formula, space group, system, method, remark, result
"t-Hf₀.₅Zr₀.₅O₂ (001) slab in vacuum (P42/nmc, 2 cation layers)", -, "indexed on a 3.6 × 3.6 × 5.2 Å cell, Hf and Zr in alternate planes, with 2 H2O taken up on each face per 26 Å² cell", r2SCAN+rVV10, not checked against measurements; it may have no barrier to the lower form; sensitive to the arrangement of H; only metastable; the k-mesh can miss a band edge, "electron affinity (from the bulk band edge, face with the higher vacuum level) 1.16 eV; electron affinity (from the bulk band edge, face with the lower vacuum level) 0.66 eV"
TiSi2, Cmcm, "C49 structure, axes a < c < b, in shear on (001) along [100], other stresses relaxed", r²SCAN, past the first instability in r2SCAN, "shortest Si-Si distance (among the unstrained crystal's neighbours, at the highest stress) 2.36 Å; longest Si-Si distance (among the unstrained crystal's neighbours, at the highest stress) 2.87 Å; shortest Ti-Si distance (among the unstrained crystal's neighbours, at the highest stress) 2.44 Å; longest Ti-Si distance (among the unstrained crystal's neighbours, at the highest stress) 2.94 Å"
baddeleyite-type hafnium oxide, -, "complex of lanthanum at the hafnium position and sulfur at the oxygen position, charge 0, spin 1/2, on the O site with 3 Hf at a mean 2.08 Å, about C1 symmetry, nucleus: S with 2 O at 2.32 to 2.55 Å, 3 Hf at 2.45 to 2.74 Å and 1 La at 2.94 Å, part of the defect and with the most spin", HSE, this charge is never the stable one; the isotropic part lacks core polarization, isotropic ³³S hyperfine coupling a 35.0 MHz; axial ³³S hyperfine coupling b (A∥ = a + 2b) 58.3 MHz
gas-phase dissociative ionization e⁻ + P(SMe)3 → P(SMe)2 + SMe⁺ (rearranged) + 2 e⁻, -, -, CCSD(T)//ωB97X-D3(BJ), not checked against measurements, thermochemical threshold energy at 0 K 10.49 eV
otherwise clean GaN(10-10), -, "reaction H2O(g) + H* → OH* + H2(g) (exchange with a surface group; the molecule's H atom bonds to the surface group's H atom, and the rest of the molecule stays on the surface) at a surface Ga atom, 1.32 nm² cell", ωB97M-V//r2SCAN+rVV10, not checked against measurements, reaction energy (from the separated reactants to the separated products) -0.50 eV
the gas-phase abstraction Sc(Me-amd)3 + CH3 → Sc(CH3NC(CH2)NCH3)(Me-amd)2 + CH4, -, "Me-amd: N,N'-dimethylacetamidinate", transition-state theory with Eckart tunneling on r2SCAN-D4//ωB97X-D3(BJ), not checked against measurements, "log10 of the rate constant in cm³ molecule⁻¹ s⁻¹ (100 °C, high-pressure limit) -16.2; log10 of the rate constant in cm³ molecule⁻¹ s⁻¹ (200 °C, high-pressure limit) -15.7; log10 of the rate constant in cm³ molecule⁻¹ s⁻¹ (300 °C, high-pressure limit) -15.3; log10 of the rate constant in cm³ molecule⁻¹ s⁻¹ (400 °C, high-pressure limit) -15.0"
amorphous In-Ga-Zn-O (In:Ga:Zn = 5:1:3), -, "O atom (bonded to 2 In, 1 Ga and 1 Zn; 3.11 Å from the defect) at an O vacancy (charge +2; the missing O was bonded to 2 In and 1 Ga; nearest metals In at 1.4 Å, In at 2.5 Å, Zn at 2.9 Å, Ga at 3.0 Å and Zn at 3.3 Å)", r²SCAN, "not checked against measurements; a learned potential made the glass; includes a lasting rearrangement of the glass; without the cell's charged background, about 0.2 eV higher per unit of positive charge; with the core hole its sign may differ", initial-state O 1s binding-energy shift (relative to its element's mean in the defect-free film) 0.49 eV; initial-state O 1s binding-energy shift (relative to the same atom without the defect) -0.49 eV
Sb_i in a-SiBCN:H (8% H), -, mean over cells' lowest sites, PBEsol on r2SCAN geometries, not checked against measurements; the glass is a bond-switching model; the guest binds to a flaw of the glass in some cells; charge or spin leaves the guest in some cells; this method may prefer other sites, transition level above valence band (+3/+1) 0.57 eV
reaction HCl* → Cl* + H* on Si-terminated PtSi(011) (axes b < a < c) precovered with 10.1 Si per nm², -, 1.58 nm² cell, RPBE//rev-vdW-DF2, not checked against measurements, reaction energy (each species adsorbed separately) -1.64 eV
a-Ga₂O₃, -, "O atom (bonded to 3 Ga; 3.12 Å from the defect) at interstitial H (charge +1; as a hydroxyl; nearest metals Ga at 2.5 Å, Ga at 2.5 Å, Ga at 2.6 Å, Ga at 2.8 Å and Ga at 2.8 Å)", LAK on r2SCAN geometries, such values missed their lab check; a learned potential made the glass, quadrupole coupling C_Q of ¹⁷O 5.33 MHz
amorphous carbon hydrogenated to 36 at.% H (model composition C₉₆H₅₄), -, "reaction C=C + NH3 → C(NH2)-CH of one molecule with one C=C bond, at one 1.36 Å bond picked for a low transition state, with the attacked C bonded to 3 C, and the double bond's other C to 3 C at angles of 117° and 124° to the bond", rev-vdW-DF2 on r2SCAN+rVV10 geometries, not checked against measurements; the glass is a bond-switching model, energy of the molecule beside the bond before it reacts (relative to the free gas and the empty glass) 0.64 eV
amorphous In-Ga-O with In:Ga = 2:1, -, "In atom (bonded to 6 O; 3.91 Å from the defect) at interstitial H (charge +1; as a hydroxyl; nearest metals Ga at 2.3 Å, In at 2.4 Å, Ga at 2.6 Å, In at 3.0 Å and In at 3.4 Å)", LAK on r2SCAN geometries, "such values missed their lab check, which had only other elements; a learned potential made the glass; the sign means little, as η is near 1", quadrupole coupling C_Q of ¹¹⁵In 146 MHz
m-zirconia, -, "complex of chlorine at the oxygen position and hafnium at the zirconium position, charge 0, spin 1/2, on the O site with 3 Zr at a mean 2.09 Å, about C1 symmetry, nucleus: Zr with 7 O at 2.03 to 2.32 Å, 4.02 Å from the atom with the most spin", DD-PBE0 on HSE06 geometries, "hardly checked against measurements for such a metal; much of the isotropic part may be the PAW potential's error; the isotropic part is numerically unsure by about 3 MHz; the orbital term is left out, and may be large; the isotropic part lacks core polarization", isotropic ⁹¹Zr hyperfine coupling a 5.49 MHz
GaAlAs₂ (space group P-4m2) with 6.25% of the As atoms replaced by Si (1.4×10²¹ cm⁻³), -, "ordered alloy, periodic array of neutral dopants, at the undoped r2SCAN lattice, no spin-orbit coupling", r²SCAN, the same calculation in HSE06 missed its lab check, rise of the absorption edge 0.288 eV; optical effective mass of the holes 0.502 m_e; unscreened plasma energy 1.94 eV
Pt adatom at a close-packed step edge on Pt(100), -, -, r2SCAN+rVV10, this method missed its lab check on barriers; the program warned about an electronic state, "hopping barrier on the upper terrace 1.082 eV; hopping barrier along the step's foot 0.721 eV; barrier for descending the step by a hop, from its upper edge 1.251 eV; Ehrlich-Schwoebel barrier by a hop (descent saddle less terrace saddle) 0.113 eV; barrier for descending the step by exchange, from its upper edge 0.944 eV; Ehrlich-Schwoebel barrier by exchange (descent saddle less terrace saddle) -0.193 eV"
"a-SiN:H ([H] = 20 at.%, cell composition Si₄₄N₆₂H₂₆)", -, "one N2 molecule, at one cell's bottleneck, in a ring of 10 Si and 10 N atoms, centred 1.68 Å from the nearest atom of the undisturbed glass, closest contact N to H 2.06 Å", r2SCAN on r2SCAN+rVV10 geometries, "not checked against measurements; the glass is a bond-switching model; for the intact gas, which may also react with the glass", "barrier to permeation (highest point of the easiest path through the glass, relative to the free gas) 1.44 eV; barrier to diffusion (highest point of the easiest path through the glass, relative to the lowest site) 1.59 eV"
amorphous In-Ga-Zn oxide (In:Ga:Zn = 1:4:1), -, "O atom (bonded to 1 In, 1 Ga and 1 Zn; 3.82 Å from the defect) at interstitial H (charge +1; as a hydroxyl; nearest metals Ga at 2.4 Å, In at 2.7 Å, Ga at 3.0 Å, Zn at 3.1 Å and Ga at 3.4 Å)", LAK on r2SCAN geometries, such values missed their lab check; a learned potential made the glass, quadrupole coupling C_Q of ¹⁷O 4.40 MHz
SiO2 on Si0.5Ge0.5(001) strained to Si, -, "Si dangling bond (backed by two Si and one Ge, a centre of the Pb family) near the interface, 0.9 Å into the Si0.5Ge0.5 from interface 1, total charge 0, reaction: Si-H + H′2 → Si-H′ + HH′", HSE, one path at one site in one model; the products have a lower arrangement; this method missed its lab check, energy of the final state relative to the neutral passivated site alone and H2 in the gas 0.24 eV
rhombohedral lanthanum aluminate, -, "silver in an interstitial position, in the lowest form on its migration path", GGA-PBEsol, "rough, as the host's stress is far from linear; a rival form or path lies close; not checked against measurements", "relaxation volume (charge +1, Fermi level at the valence band top) 23.6 Å³; relaxation volume (charge +1, Fermi level at the conduction band bottom) 22.5 Å³"
reaction Co(acac)2* → Co(CH3C(O)CHC(CH2)O)(acac)* + H* on Al/Co-terminated CoAl(110), -, acac: acetylacetonate, rev-vdW-DF2, the program warned about an electronic state, C-H distance in the transition state (breaking bond) 1.52 Å; magnitude of the transition state's imaginary frequency (rigid slab) 1005 cm-1; net Bader charge on the adsorbate in the transition state -3.02 e; zero-point correction to the forward barrier -0.18 eV
amorphous In-Ga-Zn-O (In:Ga:Zn = 1:3:6), -, hydroxyl's O at an O vacancy holding two H (charge +2), HSE06 ΔSCF on r2SCAN geometries, a learned potential made the glass; some sites aren't minima in HSE06; some sites include a lasting rearrangement of the glass, scatter (1σ) of the core-level O 1s binding-energy shift (over 8 sites) 0.44 eV
β-Si3N4, P63/m, "Hf on Si's site next to Si on N's site, charge 0, spin 1/2, on the N site with 3 Si at a mean 1.74 Å, about C1 symmetry, nucleus: N with 4 Si at 1.80 to 2.03 Å, 2.03 Å from the atom with the most spin", HSE, -, net p spin on the atom (in its PAW sphere) 0.023 electrons
interstitial H in amorphous In-Si oxide (In:Si = 5:1), -, mean over 3 sites with 2 In around the site, HSE, a learned potential made the glass; not checked against measurements; in r2SCAN it would probably ionise first at some sites; a larger cell would probably lower r2SCAN's barrier at some sites, "lowest single-hop barrier (charge -1, from H on metal to a hydroxyl) 1.15 eV"
aqueous cleavage of the Si-O bond of SiH(SiH3)2-OH (a cluster model of silicon) by acid hydrolysis with H3O⁺, -, "3 further explicit waters, etchant at 1 mol/L, associative path", DLPNO-CCSD(T)/CBS//B3LYP-D4 plus ωB97M-V/SMD solvation, "this method missed its lab check; the change with temperature is unreliable; probably too high, as the hydronium must stay beside the bond", "log10 of the Eyring rate per bond in s⁻¹ (80 °C, 1 mol/L of etchant) 2.2; log10 of the Eyring rate per bond in s⁻¹ (160 °C, 1 mol/L of etchant) 2.5"
"a-SiO₂ surface, OH coverage 4.1 nm⁻²", -, "etch step (*O)3Si(OH) + HF(g) → (*O)3SiF + H2O(g) (HF replacing OH), at a site where one Si atom starts bonded to O at 1.60, O at 1.63, O at 1.64, O at 1.64 Å, 1.45 nm² cell", HSE06-D3(BJ)//r2SCAN+rVV10, "not checked against measurements; one patch of a glass that a learned potential made; one site of one small amorphous model; the surface is metastable, as it has a lower form", adsorption energy before reaction (negative if bound) -0.56 eV
[FeCl₃(OH)(H₂O)]− in water, -, "trigonal bipyramidal, sextet", ωB97M-V/SMD//B3LYP-D4 with 12 explicit outer waters, -, total intrinsic atomic orbital charge on the outer waters -0.10 e
silicon, Fd3̄m, "manganese on the silicon site at the undissociated screw dislocation, Burgers vector 1/2⟨110⟩, line along ⟨110⟩, core structure: glide set, reconstructed with a double period, one defect per 15.4 Å of line", r²SCAN, this method missed its lab check, "binding energy to the dislocation (positive if they attract, Fermi level 0.21 eV above the valence band) 1.38 eV; binding energy to the dislocation (positive if they attract, Fermi level 0.57 eV above the valence band) 1.32 eV"
hydroxylated anatase TiO₂(001) surface (4.7 terminal OH/nm²), -, "surface Ti atom (bonded to 5 O, and to N of the adsorbate; 1.5 Å below the adsorbate-free surface's top heavy atom) beside intact adsorbed SiMe2(NMe2)2, coverage 0.78 per nm²", r2SCAN ΔSCF on r2SCAN+rVV10 geometries, "its lab check passed, but had no case like this; the real surface's full reconstruction is left out; at best metastable, as a reacted form is lower; less sure, as electrons probably drifted into a level that the hole pulls down; less sure for a transition metal in a compound", core-level Ti 2p3/2 binding-energy shift (relative to the substrate's own line) -0.31 eV; final-state (screening) part of the Ti 2p3/2 shift (relative to the substrate's own line) -0.12 eV
reaction Ru(dmpd)2* → Ru(CH3C(CH)CHC(CH2)CH3)(dmpd)* + H* on Ru(0001) precovered with 1.3 dmpd per nm², -, "1.59 nm² cell, dmpd: 2,4-dimethylpentadienyl", r2SCAN+rVV10//rev-vdW-DF2, the same calculation in rev-vdW-DF2 missed its lab check on clean surfaces' barriers; any barrier to entering the layer is left out, energy of the transition state relative to the gas-phase reactant -1.05 eV
zincblende gallium arsenide, -, "complex of silicon at the gallium position and the gallium vacancy, charge -2, Cs symmetry", PBEsol at r2SCAN's lattice, -, "mean distance from Si to 4 As neighbours (for the defect's Si, 64-site cell, one k-point) 2.406 Å"
a-InGaZnO₄ obtained at a quenching rate of 3 K ps⁻¹, -, "O atom (of a hydroxyl; neighbours Zn at 2.08 Å (which has 3 O), In at 2.15 Å (6 O), In at 2.43 Å (6 O); H at 0.968 Å; 0.97 Å from the defect) at interstitial H (charge -1; as a hydroxyl; nearest metals Zn at 2.5 Å, In at 2.6 Å, In at 2.7 Å, In at 2.7 Å and In at 2.7 Å)", r2SCAN ΔSCF, "a learned potential made the glass; metals trap two of the electrons, and in HSE06 such forms are almost never as stable as charge +1; includes a lasting rearrangement of the glass; without the cell's charged background, about 0.2 eV higher per unit of positive charge", core-level O 1s binding-energy shift (relative to its element's mean in the defect-free film) 1.49 eV
clean TiC(100), -, "ordered monolayer of the amine C8H19N (R-NH2 → RNH2*, R = octyl), 5.36 molecules per nm², 1 per cell", optB88-vdW on rev-vdW-DF2 geometries, this kind of calculation missed its lab check; such changes were mostly too negative; noisy by about 0.05 eV, change in work function on coating -2.59 eV